Simulation summary

## silver iodide AgI (space group #216)
HSE06 hybrid DFT results
calculated VBM–CBM gap: 2.48 eV
expt.: band gap 2.8 eV (zincblende)

## SrCa3O4 (space group Pm-3m)
HSE06@PBE results
calculated VBM–CBM gap: 5.30 eV